| Formula | Space group | System | Theory | Remark | Result |
|---|---|---|---|---|---|
| SnIr | P-3m1 | Ge_Sn defect, on 1 of 18 sublattice sites | optPBE-vdW | - | density of states within about 0.4 eV of the Fermi energy 0.407 states/eV per atom |
| AlAg2Mn2S6 | C2/m | - | DFT (LDA) | - | density of states within about 0.4 eV of the Fermi energy 0.415 states/eV per atom; spin polarisation near the Fermi level -69.59 %; largest local spin magnetic moment μ_spin 2.686 μB |
| Ti4CP2N | P-3m1 | Sb_P defect, on 1 of 8 sublattice sites | DFT-PBEsol | - | density of states within about 0.4 eV of the Fermi energy 0.443 states/eV per atom |
| φ-In2Ag | I4/mcm | Ca_In defect, on 1 of 16 sublattice sites | DFT-PBEsol | - | density of states within about 0.4 eV of the Fermi energy 0.380 states/eV per atom |
| Ni14VGe | P4/mmm | - | mBEEF | doubtful | density of states within about 0.4 eV of the Fermi energy 0.811 states/eV per atom; spin polarisation near the Fermi level -60.44 %; largest local spin magnetic moment μ_spin 1.305 μB |
| WTa15 | Pm-3m | vanadium on the tantalum site (site 1 of 4), on 1 of 30 sublattice sites | OFR2 | - | density of states within about 0.4 eV of the Fermi energy 1.282 states/eV per atom |
| Zn2MgSr5 | Fmmm | v_Mg⁰ defect, supercell size: 32 atoms | HISS | - | density of states within about 0.4 eV of the Fermi energy 0.911 states/eV per atom |
| MoSi | P4/nmm | - | DFT-PBEsol | - | density of states within about 0.4 eV of the Fermi energy 0.360 states/eV per atom |
| InAuLaSr | F-43m | v_In⁰ defect, supercell size: 32 atoms | DFT-HSE06 | - | density of states within about 0.4 eV of the Fermi energy 0.500 states/eV per atom |
| RuZr2Ge2 | P4/mbm | v_Ru⁰ defect, supercell size: 30 atoms | r2SCAN+rVV10+SOC | - | density of states within about 0.4 eV of the Fermi energy 0.380 states/eV per atom |
| AuCuSn2 | P3m1 | - | SOGGA | - | density of states within about 0.4 eV of the Fermi energy 0.351 states/eV per atom |
| Pt2Nb2S7Br | P3m1 | pair in the middle configuration | r2SCAN+D3(BJ) | doubtful: the average over energy may be far from the value at the Fermi level itself, and can even change the other way | density of states within about 0.4 eV of the Fermi energy 0.389 states/eV per atom |
| GaBPSb | Cm | S_Sb defect (site 3 of 3), on 1 of 6 sublattice sites | WC | - | density of states within about 0.4 eV of the Fermi energy 0.154 states/eV per atom |
| MoMnP2 | P63/mmc | - | DFT-r2SCAN | - | density of states within about 0.4 eV of the Fermi energy 0.486 states/eV per atom; spin polarisation near the Fermi level -32.53 %; largest local spin magnetic moment μ_spin 2.555 μB |
| CaCo2Si2N | I4/mmm | - | DFT (LDA) | - | density of states within about 0.4 eV of the Fermi energy 0.480 states/eV per atom |
| LiIn2BiS2 | I-4m2 | - | BEEF-vdW | - | density of states within about 0.4 eV of the Fermi energy 0.125 states/eV per atom |